Calculated properties

Task: estimate the r2SCAN+U result for triclinic MgV4O10 [P-1].
Answer: elastic constant (C11) 156 GPa, elastic constant (C12) 17.9 GPa, elastic constant (C13) 75.8 GPa, elastic constant (C22) 75.0 GPa, elastic constant (C23) 45.7 GPa and elastic constant (C33) 209 GPa

Q: What does r2SCAN give for ScTaRu2 [Pmma]?
A: The field gradient Vzz (Sc) is -0.91 ×10²¹ V/m², the field gradient's asymmetry (Sc) is 0.56, the quadrupole coupling size (Sc) is 4.83 MHz, the highest NQR line (Sc) is 1.00 MHz, the field gradient Vzz (Ta) is 6.40 ×10²¹ V/m² and the field gradient's asymmetry (Ta) is 0.24.

Q: What does r2SCAN+rVV10 give for orthorhombic Cu3NbTe2Se2 [Cmm2]?
A: The distance to the next valence band is 0.02 eV.

Q: What does r2SCAN+rVV10 give for orthorhombic Rb2AgHgBr5 [Cmc21]?
A: The volume is 32 Å³ per atom.